Calculated properties

At the ωB97M-V//ωB97X-D3(BJ) level, the reaction HfCl2(OH)⁺(g) → HfCl(OH)(g) + Cl⁺(g) (remark: not checked against measurements; the spin-orbit correction may lower a closed shell slightly too much) shows an E_diss at 0 K of 10.69 eV.
At the PBEsol on rescaled r²SCAN geometries level, a free-standing (100) nanofilm (thickness 0.45 nm) of cubic AlIr (Pm-3m) (3 atomic layers, Al-terminated on both sides, T = 300 K, transport along [010]) (remark: not checked against measurements) shows a ballistic-limit G/W of 6.06 G₀/nm, a Sharvin conductance per unit area of 1.05 ×10¹⁵ S/m², a ratio of ballistic conductance per cross-sectional area to that of the bulk of 3.05 and a σ/σ_bulk in the constant relaxation time approximation with τ = τ_bulk of 1.96.
According to rev-vdW-DF2, SiMe3(OH) adsorbed on TiN(111), with a full layer of NH in the places of the next N (coverage 1.08 × 10¹⁴ cm⁻², molecular state) (remark: not checked against measurements; an idealized termination) has a binding energy to the surface (negative if bound) of -0.55 eV.
According to ωB97M-V//ωB97X-D3(BJ), the gas-phase dissociation SiMeI⁻ → SiI + CH3⁻ (remark: not checked against measurements) has an E_diss at 0 K of 4.15 eV.
At the binary-encounter-Bethe (BEB) theory on Hartree-Fock orbitals with an ωB97M-V threshold level, gaseous In(dmae) (name: (2-dimethylaminoethoxo)indium) (remark: not checked against measurements) shows a total ionisation cross section σ_ion for 8 eV electrons of 0.0494 Å², a total ionisation cross section σ_ion for 10 eV electrons of 0.626 Å², a total ionisation cross section σ_ion for 12 eV electrons of 1.42 Å², a total ionisation cross section σ_ion for 15 eV electrons of 2.90 Å², a total ionisation cross section σ_ion for 20 eV electrons of 6.26 Å² and a total ionisation cross section σ_ion for 30 eV electrons of 11.6 Å².
According to r2SCAN meta-GGA, a Ga atom (bonded to 4 O; 3.30 Å from the defect) at an O vacancy holding two H (charge 0; as two H on metals; the missing O was bonded to 4 In; nearest metals In at 2.1 Å, In at 2.3 Å, In at 2.3 Å, In at 2.5 Å and Zn at 3.5 Å) in amorphous InGaZnO4 of low density (5.53 g/cm³) (remark: such values missed their lab check; a learned potential made the glass; the structure isn't a minimum in HSE06) has a ⁷¹Ga C_Q of 18.7 MHz and an electric field gradient asymmetry parameter of 0.50.
At the HSE06 hybrid DFT level, interstitial H in amorphous In-Ga oxide (In:Ga = 1:2) (mean over sites) (remark: a learned potential made the glass; not checked against measurements; in r2SCAN it would probably ionise first at some sites) shows a minimum single-hop migration barrier of H among metal sites, q = -1 of 0.91 eV.
According to HISS + one-dimensional multiphonon theory with HSE06 coupling, a Ga-on-P substitution (GaP) in indium(III) phosphide (net magnetization 3 μB (q = +1), 2 μB (q = 0)) (remark: the same atoms are lower as another defect; the spin is unsure; such values missed their lab check badly, and real capture can be far faster) has a direct MPE hole capture cross section at room temperature (initial charge 0) of 8.4e-16 cm².
At the r²SCAN + transition-state theory with r²SCAN vibrations level, the Si vacancy defect on the CuAl2-type Hf2Si(101) surface terminated by both Hf and Si atoms (unreconstructed surface, lowest-energy termination) (remark: this method missed its lab check on pure metals' adatoms; uses lower magnetic states in which it wasn't relaxed; this ideal face wouldn't be stable in equilibrium) shows a log₁₀(D∥ / cm² s⁻¹) of the defect at 300 °C, parallel to [-1-11] of -21.2, a lg(δD) for surface mass transport parallel to [-1-11], δD in cm³/s, T = 100 °C, stoichiometric crystal of -60.9, a lg(δD) for surface mass transport parallel to [-1-11], δD in cm³/s, T = 300 °C, stoichiometric crystal of -42.6 and a lg(δD) for surface mass transport parallel to [-1-11], δD in cm³/s, T = 400 °C, stoichiometric crystal of -37.5.
At the HSE06 ΔSCF on r²SCAN geometries level, an In atom (neighbours O at 2.15, 2.16, 2.17, 2.30 and 2.31 Å; H at 1.85 Å; nearest metal Ga at 3.12 Å; 1.85 Å from the defect) at an O vacancy holding two H (charge 0; as two H on metals; the missing O was bonded to 4 In; nearest metals In at 2.1 Å, In at 2.2 Å, In at 2.6 Å, In at 2.6 Å and In at 3.3 Å) in a-In–Ga–Zn–O with cation ratio In:Ga:Zn = 4:2:3 (remark: not checked against measurements; a learned potential made the glass) shows an In 3d binding energy relative to the average for indium in the defect-free film of 0.06 eV.
At the r2SCAN meta-GGA level, the Sn–H complex (Sn_Zn–H_i) in zinc(II) oxide (charge +1, Cs symmetry, atom: the defect's H, with 1 O as neighbours) shows a H...O separation to the closest acceptor toward which the O-H bond is directed of 2.09 angstrom, an O···O distance to the nearest acceptor that the O–H bond points toward of 2.65 angstrom and an O–H···O bond angle for the closest acceptor that O–H points towards of 115 °.
At the rev-vdW-DF2//r²SCAN+rVV10 level, the reaction N-H* + MoO2Cl2 → N-MoO2Cl* + HCl (first ligand exchange) on AlN(10-10), with one NH2 on each top Al and one H on each top N (0.93 nm² cell) (remark: not checked against measurements) shows a reactant adsorption energy (negative if bound) of -1.36 eV, an energy of the separated products relative to the separated reactants of -0.07 eV, a reaction energy for the lowest-energy site found, between separated reactants and separated products of -0.35 eV, a reaction energy excluding product desorption (separated reactants to adsorbed products) of -1.32 eV and an energy required to desorb the gaseous product of 1.25 eV.